Computed values

HSE06 on r2SCAN geometries run on a-In-Ga-O (cation ratio In:Ga = 2:1), O atom (bonded to 1 In and 2 Ga; 2.37 Å from the defect) at an O vacancy (charge +2; the missing O was bonded to 1 In and 2 Ga; nearest metals Ga at 2.1 Å, Ga at 2.2 Å, In at 2.3 Å, Ga at 3.2 Å and In at 3.5 Å) (remark: such values missed their lab check; a learned potential made the glass) finished: quadrupole coupling C_Q of ¹⁷O = 6.29 MHz